* TiI4 surface species on the silicon termination of C54-TiSi2(111) with N(CH3)2 preadsorbed at an areal density of 3.7 nm⁻², supercell area of 1.36 nm²: RPBE//rev-vdW-DF2 (remark: the same calculation in rev-vdW-DF2 missed its lab check on clean surfaces; an adsorbed state may be short-lived; it binds differently on the clean surface) change in adsorption energy from the clean surface (positive if weaker) -0.09 eV